According to r2SCAN+rVV10, the reaction O-H* + MoOF4 → O-MoF4(OH)* on a-SiO2 (4.1 OH/nm²) (1.45 nm² periodic slab model) (remark: one patch of a glass that a learned potential made; the slab has a lower form) has a H–O separation at the saddle point for the bond that forms of 1.35 Å, a Mo–O separation at the saddle point for the bond that forms of 1.99 Å, an O–H separation at the saddle point for the bond that breaks of 1.09 Å and a lower bound on the saddle-point imaginary frequency of 111 1/cm.